rearranged hydroxyl-terminated (OH) hexagonal La2O3(0001) slab after HF adsorption at 1.7 molecules nm⁻², 1.20 nm² surface cell by r²SCAN+rVV10 (remark: a rebuilt layer, which a real surface needn't reach) → ⟨q_Bader⟩ before modification, surface O sites taking up 1 added H -1.34 e, mean net atomic charge (Bader) after modification, surface O with 1 added H neighbours -1.29 e, dbb(O–La), mean over intact back bonds, before modification, surface O bonded to 1 added H 2.308 Å, final mean length of surviving O–La back bonds at surface O coordinated by 1 added H 2.527 Å
CH3O adlayer on the Al-terminated Al3Ti (110) facet, surface cell area 1.4 nm² by RPBE//rev-vdW-DF2 (remark: not checked against measurements; the surface itself rearranges; may be far too high, as forms that rebuild the surface were set aside) → adlayer formation energy per adsorbate at 12.9 nm⁻², from CH4(g), H2O(g) and H2(g) 1.11 eV
pair of neutral Cl and La atoms in vacuum, lowest-lying state found, unrestricted orbitals by scalar-relativistic r²SCAN → expectation value of S² at a separation of 1.2 Å 6.01, expectation value of S² at a separation of 1.3 Å 1.01, expectation value of S² at a separation of 1.4 Å 2.01, expectation value of S² at a separation of 1.5 Å 2.01, expectation value of S² at a separation of 1.6 Å 2.00, expectation value of S² at a separation of 1.8 Å 0.00
Σ75 (7-51)[11-2] symmetric tilt grain boundary in fcc Au by r²SCAN (remark: not checked against measurements; a lower structure may exist; may depend on the cell's size; the boundary is a wide layer) → work of decohesion to relaxed, pristine free surfaces 1.84 J/m2
a-Al2O3 (7.2 OH/nm²), reaction Mo(cht)(CO)3 → Mo(cht)(CO)2* + CO (Mo(cht)(CO)3 = tricarbonyl(cycloheptatriene)molybdenum) at a full inhibitor layer of acetic acid (bound by AcOH + OH* → C2H3O2* + H2O; 5.4 per nm²), less one molecule per cell,, 1.11 nm² supercell by r²SCAN+rVV10 (remark: not checked against measurements; a spectator ligand has slipped on or left its metal; one patch of a glass that a learned potential made; the reference layer relaxed to a lower form; the slab has a lower form) → energy of the transition state with respect to the separated reactants 1.72 eV, ΔE‡ (from the adsorbed state) 2.60 eV, ΔETS, inhibited minus uninhibited surface, each at its best site 1.53 eV, ΔE_rxn (separated reactants → adsorbed products) 1.70 eV, overall reaction energy, separated reactants to separated products 1.63 eV
a-InGaZnO (In:Ga:Zn = 3:1:1), O atom (neighbours Ga at 1.87 Å (which has 4 O), Zn at 1.92 Å (4 O), In at 2.10 Å (5 O), Zn at 2.31 Å (4 O)), pristine, quenched model 3, 1 eV broadening, energies calibrated against the measured ZnO peak by r²SCAN with a full core hole (remark: not checked against measurements; a learned potential made the glass) → O K-edge absorption cross section at the 1st of 3 peaks 1.30 Mb, maximum cross-section σ_max of O K-edge absorption peak 2 of 3 0.95 Mb, σ_abs at the 3rd of 3 O K-edge peaks 0.45 Mb
clean (0001) surface of Ru, reaction N2H4 → NHNH2* + H* (dissociative adsorption), 1.01 nm² surface cell by r²SCAN+rVV10 → zero-point correction to Ea from the adsorbed state -0.27 eV, zero-point energy correction to the transition-state energy relative to the separated reactants -0.19 eV, zero-point energy correction to the adsorption energy before reaction 0.08 eV, zero-point vibrational energy (ZPVE) correction to the reaction energy of the product relative to the separated reactants -0.07 eV
fcc Rh Σ5 (310)[001] symmetric tilt grain boundary with B segregant, number of solute atoms per unit GB area = 1.09 nm⁻² by r²SCAN (remark: this method missed its lab check) → ΔE_seg of the lowest-energy segregation site vs. the most stable bulk Rh site (negative = favourable) -1.08 eV
RuAl [Pm-3m], interstitial F by r²SCAN + defect scattering theory (remark: not checked against measurements; may not be converged with the cell's size) → dilute-limit defect resistivity per at.% 13.1 μΩ cm per at.%
delta-Pd2Al3 [#164] by PBEsol (remark: not checked against measurements) → areal ballistic conductance for transport normal to the (0001) plane 0.455 ×10¹⁵ S/m², areal ballistic conductance for transport normal to the (10-10) plane 0.566 ×10¹⁵ S/m², areal ballistic conductance for transport normal to the (11-20) plane 0.556 ×10¹⁵ S/m², areal ballistic conductance for transport normal to the (10-11) plane 0.540 ×10¹⁵ S/m², average Sharvin conductance per unit area over all plane orientations 0.531 ×10¹⁵ S/m²
the gas-phase dissociation SiMe3(NiPr2) → SiMe3 + NiPr2 by PBE0-D3(BJ)//ωB97X-D3(BJ) (remark: not checked against measurements) → bond strength (BDE, 0 K) 3.71 eV
adsorbate-free Cu(111) surface, ordered monolayer of the carboxylic acid C19H38O2 (R-COOH → RCOO* + ½ H2, R = octadecyl) by optB88-vdW on rev-vdW-DF2 geometries (remark: not checked against measurements; a small difference, which magnifies errors) → ΔE_rxn per additional molecule for a coverage change from 3.64 to 4.55 nm⁻² (exothermic if negative) -3.1 eV, ΔE_rxn per additional molecule for a coverage change from 4.55 to 5.21 nm⁻² (exothermic if negative) -3.0 eV
amorphous-phase InGaZnO4, Zn atom (neighbours O at 1.95, 1.96 and 2.01 Å; H at 1.64 Å; nearest metal Ga at 2.83 Å; 1.64 Å from the defect) at interstitial H (charge -1; as H on metal; nearest metals Zn at 1.7 Å, Ga at 1.7 Å, Ga at 3.1 Å, In at 3.4 Å and In at 3.4 Å) by LAK ΔSCF on r²SCAN geometries (remark: not checked against measurements; a learned potential made the glass; usually not the lowest form at this charge; includes a lasting rearrangement of the glass; without the cell's charged background, about 0.2 eV higher per unit of positive charge) → Zn 2p XPS binding energy shift vs. the mean over Zn atoms in the defect-free film 0.13 eV
iridium in place of aluminum at an asymmetric 52.2° Σ75 (3 -4 0)/(2 -11 10) grain boundary in IrAl with the CsCl structure, areal antisite concentration of 1.49 nm⁻², lowest-energy geometry obtained by LAK + Landauer transport (remark: the same calculation in r2SCAN missed its lab check on pure metals' clean boundaries; includes any change in the boundary's own structure; a lower structure may exist; may not be converged) → solute-induced increase in specific grain boundary resistance -0.84 fΩ m²
In-Zn-O in the amorphous phase (In:Zn at. ratio 5:1), In atom (neighbours O at 2.04, 2.10, 2.11 and 2.34 Å; H at 1.87 Å; nearest metal In at 3.36 Å; 1.87 Å from the defect) at interstitial H (charge -1; as H on metal; nearest metals In at 1.9 Å, In at 2.0 Å, In at 2.7 Å, In at 2.9 Å and In at 3.4 Å) by r²SCAN ΔSCF (remark: not checked against measurements; a learned potential made the glass; usually not the lowest form at this charge; includes a lasting rearrangement of the glass; without the cell's charged background, about 0.2 eV higher per unit of positive charge) → In 3d XPS binding energy shift vs. the mean over In atoms in the defect-free film -0.32 eV
SiO2/4H-SiC(11-20), O atom (bonded to 2 Si at 1.61 Å with an angle of 126°; 5.4 Å into the amorphous SiO2 from the interface) in a stack by r²SCAN ΔSCF on HSE06 geometries (remark: atoms' shifts narrowly missed their lab check; one small model of the interface) → ΔEB(O 1s) referenced to the average line position inside the a-SiO2 layer -0.02 eV
amorphous Si3N4 with 4.3 NH2 and 4.3 NH per nm², reaction [CHO2]* + Ru(EtCp)2 → EtCp* + [CHO2]Ru(EtCp) (Ru(EtCp)2 = bis(ethylcyclopentadienyl)ruthenium) at a full inhibitor layer of HCOOH (bound by HCOOH + NH2* → CHO2* + NH3; 4.3 per nm²), less one molecule per cell,, 1.16 nm² cell, gas at 10 Pa by transition-state theory on r²SCAN+rVV10 (remark: not checked against measurements; a higher saddle may lie on the way; crowded by its periodic images; from a constrained structure, not a true saddle; its edge-sharing tetrahedra may be unusually reactive; one patch of a glass that a learned potential made; the slab has a lower form; with estimated vibrations) → log10 of the site-normalised net rate (s⁻¹) at 150 °C, parallel reactions not considered -39.9, log10 of the site-normalised net rate (s⁻¹) at 250 °C, parallel reactions not considered -32.6, log10 of the site-normalised net rate (s⁻¹) at 350 °C, parallel reactions not considered -27.6
bare W(110) against amorphous Si3N4 having 4.3 NH2 and 4.3 NH sites per nm², initial uptake of tetrakis(ethylmethylamido)hafnium after the inhibitor trimethoxy(propyl)silane (100 Pa; a layer with a one-molecule gap in each cell wherever it stays), p_precursor = 10 Pa by transition-state theory on r²SCAN+rVV10 (no better than guessing on published processes) (remark: this method missed its lab check on sticking probabilities; first steps on ideal surfaces, not a film's selectivity; one patch of a glass that a learned potential made; the slab has a lower form; this approach missed its lab check on selectivity) → log10 of the uptake rate ratio of W(110) to Si3N4 at 150 °C -0.2
wurtzite-type GaN with yttrium substituted on 8.33% of the cation sites, 0 GPa, Ga44Y4N48 quasirandom supercell, single configuration, one polar domain by r²SCAN+rVV10 (remark: not checked against measurements) → piezoelectric stress coefficient e33 1.13 C/m2, piezoelectric stress coefficient e31 -0.52 C/m2, piezoelectric stress coefficient e15 -0.32 C/m2, substrate-clamped piezoelectric coefficient (e31,f) -0.89 C/m2
V_O defect in the interface region of a-HfO2 on a-SiO2, 2.0 Å into the amorphous HfO2 from interface 1, total charge 0, reaction: among the atoms of the O vacancy + H2, a step that breaks Hf-H, Hf-O, Hf-H, Hf-O, Hf-O and Hf-H and forms Hf-O, Hf-H, Hf-O, Hf-O, Hf-O, Hf-O, Hf-H, Hf-H and O-Si by RPBE (remark: one path at one site in one model; may include a change elsewhere in the stack; the start was held apart, and is no minimum; the start differs between HSE06 and r2SCAN; not checked against measurements) → initial-state energy on the reaction path, measured from the bare neutral site and isolated H2 0.62 eV
Al2O3 on In0.5Ga0.5As(001) with cation termination, O atom (bonded to 1 Al at 1.75 Å and 1 Ga at 1.86 Å with an angle of 111°; 0.1 Å into the amorphous Al2O3 from the interface) in a stack by HSE06 (remark: one small model of the interface; the alloy is an ordered stand-in) → oxygen partial atomic charge (IAO scheme, ground state) -0.88 e
Ta-doped 2H-MoSe2 (P63/mmc) with 4.17% of Mo sites substituted (6.7×10²⁰ cm⁻³), bulk layered crystal, periodic array of neutral dopants, at the undoped r2SCAN+rVV10 lattice, site symmetry -6m2 by r²SCAN+rVV10 (remark: not checked against measurements) → mean Ta nearest-neighbour bond length 2.562 Å, displacement Δr of Ta relative to the host lattice site 0.00 Å, average bond length of the replaced host atom before doping 2.530 Å
IrSi(011) slab with one As atom substituted at the Ir site 0.6 Å below its Si-terminated surface, lattice parameters b < a < c, As moves off the lattice site on relaxation by r²SCAN+rVV10 on rescaled rev-vdW-DF2 geometries (remark: the same calculation in rev-vdW-DF2 missed its lab check on pure metals; reference state: a whole plane shifted sideways, so it may depend on the slab's size) → segregation energy relative to the equivalent site 3.5 Å below the surface (negative if this site is favored) -1.72 eV
Mg-doped InP (F-43m, 3.1×10²⁰ cm⁻³, 1.56% of In sites substituted), non-SOC calculation, ordered array of charge-neutral dopants, undoped r2SCAN+rVV10 cell parameters by LAK on r²SCAN geometries (remark: not checked against measurements) → Fermi level position below the valence band maximum 0.102 eV, energy difference between the conduction band edge and the Fermi level (Ec − EF) 1.715 eV
the reaction Al(N(CH3)2)Cl2* → AlCl2* + N(CH3)2* on Al/Ni-terminated NiAl(110) by r²SCAN+rVV10//rev-vdW-DF2 (remark: this method puts whole depositions too far uphill) → reaction energy for separately adsorbed reactants and products 0.81 eV
interstitial H near a-SiO2 on a-InGaZnO4, model 2, 0.9 Å inside a-SiO2 from interface 2, coordinated by 1 O (q = +1) or 1 Zn (q = -1), EF = EV of a-InGaZnO4, H2 molecule reference by HISS (remark: one site in one model; not checked against measurements) → ΔEf, charge state 0 2.29 eV, ΔEf, charge state -1 4.41 eV
pair of neutral Ti and Au atoms in vacuum, lowest-lying state found, unrestricted orbitals by scalar-relativistic r²SCAN → N↑ − N↓ at 0.3 Å separation 3, N↑ − N↓ at 0.35 Å separation 3, N↑ − N↓ at 0.4 Å separation 1, N↑ − N↓ at 0.45 Å separation 1, N↑ − N↓ at 0.5 Å separation 3, N↑ − N↓ at 0.6 Å separation 5
Pt(MeCp)Me3 adsorbed on bare NiSi(010), in the setting Pnma, whose b is the shortest axis, associative (non-dissociative) adsorption at 0.89 nm⁻² by rev-vdW-DF2 (remark: not checked against measurements; may include a relaxation of the slab itself; partly dissociated, with a bond stretched by over 18%; the thin slab distorts; the surface is metastable, as it has a lower form; at best metastable, as a reacted form is lower in r2SCAN+rVV10) → adsorption energy, negative when adsorption is favourable -1.42 eV
bare TaC(100) by r²SCAN+rVV10 → work function 3.59 eV
gaseous SnF4(py), name: tetrafluoro(pyridine)tin by PBE0-D3(BJ)//ωB97X-D3(BJ) (remark: not checked against measurements) → vertical ionisation energy (VIE) 10.92 eV, IE_ad (cation made up of loosely associated fragments) 10.00 eV, vertical electron affinity (VEA) 0.84 eV, adiabatic electron affinity (EA_a) 1.43 eV, anion vertical detachment energy 2.93 eV
β-Ga2O3:Nb (C2/m, [Nb] = 9.5×10²⁰ cm⁻³, on 2.5% of Ga sites), uncharged dopants in a regular array, each next to 6 oxygen atoms, r2SCAN lattice as before doping, mirror-only site symmetry, SOC ignored by TASK on r²SCAN geometries (remark: not checked against measurements; its carriers are neither clearly free nor bound) → mean energy of the minority-spin Nb d level in the conduction band (above the valence band edge) 6.69 eV, bottom of the minority-spin Nb d level in the conduction band (above the valence band edge) 6.35 eV, top of the minority-spin Nb d level in the conduction band (above the valence band edge) 7.13 eV, occupancy of the minority-spin Nb d resonance in the conduction band 0.0 %, share on Nb of the minority-spin Nb d level in the conduction band 57 %
gaseous Zn(NHtBu)2 by PBE0-D3(BJ) → Zn-L bond length (L bound through N) 1.796 Å, central Zn atomic charge from intrinsic atomic orbitals 1.33 e, Q_Bader of the central Zn 1.06 e